Task: estimate the PBE result for Ge2BiSbTe5 in P1.
Answer: unit-cell edge length a 6.224 Å, unit-cell edge length b 7.480 Å, cell parameter along the c axis 7.525 Å, ρ_calc 6.236 g/cc and nearest-neighbor distance averaged over all atoms 2.861 Å

Task: estimate the PBE result for BaSrTi2O6 in Amm2 (+1.5% uniaxial strain along [001]) (remark: doubtful).
Answer: hole eff. mass (directional harmonic avg.) 1.259 m₀

Q: What does PBE give for InScO3 in R3c (same cell size and shape as InAlO3)?
A: The low-frequency dielectric constant is 12.1.

Q: What does PBEsol give for Y2SrTiO6 in R32 (at 4 GPa)?
A: The calculated band gap is 2.26 eV.

Task: estimate the PBEsol result for MoB2 in P63/mmc (+0.75% uniaxial strain along [1-100]).
Answer: electronic density of states near the Fermi level (within about 0.4 eV) 0.279 states/eV per atom, energy relative to the unstrained structure 0.782 meV/atom and uniaxial stress (tension positive) 4.021 GPa

Q: What does PBEsol give for a sheet of Ge3S2Se4 (on the lattice of Sn3S2Se4) (remark: doubtful)?
A: The E_vac − E_CBM is 6.13 eV.

Q: What does AM05 give for Sc2O2Se in I4/mmm?
A: The cell volume per atom is 14.5 Å³ per atom.

Task: estimate the PBE+D3(BJ) result for ordered Zr0.5Ti0.5Se2 in P2/m (biaxially strained by +1% in the (100) plane).
Answer: first-shell Se bond distance (max.) 2.671 Å and out-of-plane strain normal to (100) -0.503 %

Q: What does PBEsol give for AuCuSbBi in P3m1?
A: The ρ_calc is 11.21 g/cc, the nearest-neighbor distance averaged over all atoms is 2.693 Å, the unit-cell edge length a is 4.380 Å, the cell parameter along the c axis is 5.271 Å and the mean Sb-site bond distance (CN = 6) is 2.841 Å.

Q: What does GLLB-SC give for Li9P2N in R-3m (biaxially strained by -3% in the (10-10) plane)?
A: The electron effective mass m* is 0.42 m₀.

Q: What does PBEsol give for LiGaO2 in Fd-3m?
A: The ρ_calc is 5.135 g/cc, the nearest-neighbor distance averaged over all atoms is 2.034 Å and the unit-cell edge length a is 8.254 Å.
Experiment gives LiGaO2 (orthorhombic, point group mm2, Pna21) a density of 4.187 g/cm³ (single crystal).

Q: What does HSE06+D3(BJ) give for InGa3Se4 in P3m1 (+2% biaxial strain in the (0001) plane)?
A: The calculated band gap is 0.92 eV.

Q: What does PBE give for PVTe4 in Cmmm (at 0.5 GPa)?
A: The net magnetization is 0.17 μB/atom.

Task: estimate the PBEsol result for SrTiO3 in Amm2 (remark: doubtful).
Answer: hole eff. mass (directional harmonic avg.) 1.113 m₀

Q: What does BLYP give for Pb2SnHfO6 in P4/mmm (remark: doubtful)?
A: The hole eff. mass (directional harmonic avg.) is 0.510 m₀.

Task: estimate the r²SCAN result for ordered AlP0.8As0.2 in I-4.
Answer: hole eff. mass (directional harmonic avg.) 0.348 m₀

Task: estimate the PBEsol result for PdSe in Fm-3m.
Answer: bulk modulus B0 130 GPa

Task: estimate the rev-vdW-DF2 result for SrIn2SbP in P63mc (+0.5% uniaxial strain along [0001]).
Answer: cell volume per atom 31.0 Å³ per atom

Task: estimate the r²SCAN result for Cd3SnS4 in R-3m (same cell size and shape as Cd3GeS4).
Answer: electronic density of states near the Fermi level (within about 0.2 eV) 0.138 states/eV per atom

Task: estimate the PBE+U result for Mn2Ti2Sb2O11 in C2/m.
Answer: highest spin moment of any atom 3.040 μB

Task: estimate the PBE result for ZnB2ZrO6 in R-3.
Answer: ρ_calc 4.438 g/cc, nearest-neighbor distance averaged over all atoms 1.539 Å, unit-cell edge length a 4.813 Å, cell parameter along the c axis 15.35 Å and mean Zn-site bond distance (CN = 6) 2.171 Å

Task: estimate the PBEsol result for Mo2Si5C7 in R3m ((0001)-plane biaxial strain: +3%, cell clamped out of plane).
Answer: electronic density of states near the Fermi level (within about 0.4 eV) 0.268 states/eV per atom, energy relative to the unstrained structure 29.89 meV/atom and avg. in-plane stress (+ = tension) 13.78 GPa

Task: estimate the PBEsol result for Hg2SSe in P3m1.
Answer: ρ_calc 7.802 g/cc, nearest-neighbor distance averaged over all atoms 2.590 Å, unit-cell edge length a 4.253 Å, cell parameter along the c axis 13.92 Å and mean Hg-site bond distance (CN = 4) 2.607 Å

Task: estimate the PBEsol result for CdZnSn2O6 in R3 (+0.75% uniaxial strain along [0001]).
Answer: average transverse strain -0.164 %

Task: estimate the PBEsol result for ordered InGa0.5Al0.5Se3 in R3.
Answer: bulk modulus B0 70 GPa

Task: estimate the GFN1-xTB (tight binding) result for GaIn6P7 in R3m.
Answer: cell volume per atom 25.9 Å³ per atom

Task: estimate the PBEsol+SOC result for a sheet of WS2 (+2% biaxial strain in its plane).
Answer: workfunction 5.75 eV

Task: estimate the PBEsol result for ordered In0.75Ga0.25P0.75As0.25 in R3m.
Answer: cell volume per atom 24.7 Å³ per atom

Q: What does PET-OMat-S (machine-learned potential) give for a sheet of WSeTe (+3% biaxial strain in its plane)?
A: The energy relative to the unstrained structure is 22.23 meV/atom and the average in-plane stress (tensile positive) is 3.222 N/m.

Q: What does HSE06 give for YGePI2 in P-6m2 (at 6 GPa)?
A: The calculated band gap is 0.74 eV.

Q: What does r²SCAN give for K2LiSbI6 in Fm-3m?
A: The hole eff. mass (directional harmonic avg.) is 0.842 m₀.

Task: estimate the PBEsol result for LaAu3SiAl in P2/m.
Answer: electronic density of states near the Fermi level (within about 0.2 eV) 0.361 states/eV per atom